DFT results

formula	case	theory	remark	energy of the transition state relative to the gas-phase reactant [eV]
the reaction HCOOH* → HCOO* + H* on Ru(0001) precovered with 4.9 C2H5 per nm²	1.02 nm² cell	optB88-vdW//rev-vdW-DF2	the same calculation in rev-vdW-DF2 missed its lab check on clean surfaces' barriers; the layer has a lower arrangement that the search missed; the search may have missed a lower arrangement of the layer; any barrier to entering the layer is left out	-0.46
reaction AlH3(N(CH3)3)* → AlH2(N(CH3)3)* + H* on Rh(111) precovered with 2.5 Me-amd per nm²	1.57 nm² cell, Me-amd: N,N'-dimethylacetamidinate	RPBE//rev-vdW-DF2	-	-0.89
*Ir(CH<sub>2</sub>CHCH<sub>2</sub>)(CO)<sub>3</sub> → *Ir(CH<sub>2</sub>CHCH)(CO)<sub>3</sub> + *H on Ir(111) predosed with oxygen to 7.4 atoms nm⁻²	1.61 nm² cell	r2SCAN+rVV10//rev-vdW-DF2	the same calculation in rev-vdW-DF2 missed its lab check on clean surfaces' barriers; the barrier may be far too high, as the path may not begin at the reactant's lowest pose	-2.03
CH<sub>3</sub>CH<sub>2</sub>CH<sub>3</sub>* → CH<sub>3</sub>CH<sub>2</sub>CH<sub>2</sub>* + H* on Co/Si-terminated CoSi<sub>2</sub>(110)	-	RPBE//rev-vdW-DF2	-	1.34
*CH<sub>3</sub>CH(CH<sub>3</sub>)OH → *CH<sub>3</sub>C(CH<sub>3</sub>)OH + *H on Mo(110) predosed with oxygen to 10.7 atoms nm⁻²	1.12 nm² cell	r2SCAN+rVV10//rev-vdW-DF2	the same calculation in rev-vdW-DF2 missed its lab check on clean surfaces' barriers; the layer has a lower arrangement that the search missed; any barrier to entering the layer is left out	-0.09
SiHCl<sub>3</sub>* dissociating to SiCl<sub>3</sub>* and H* on δ-Ni<sub>2</sub>Si(100) (b < a < c), Ni-terminated and precovered with 22.9 Ni/nm²	1.05 nm² cell	RPBE//rev-vdW-DF2	the saddle is mainly another motion than the bond's breaking	0.06
reaction Mo(C6H6)2* → Mo(cyclo[CCHCHCHCHCH])(C6H6)* + H* on Si-terminated hexagonal MoSi2(10-11)	-	rev-vdW-DF2	this method missed its lab check	-0.12
dissociation of SiH<sub>2</sub>Cl<sub>2</sub>* into SiHCl<sub>2</sub>* and H* on the Si-terminated C54 TiSi<sub>2</sub>(111) surface precovered with 15.4 F atoms/nm²	1.36 nm² cell	RPBE//rev-vdW-DF2	the layer has a lower arrangement that the search missed; the surface itself rearranges; counts from the reactant's rearranged layer; may include a further rebuilding of the surface	2.36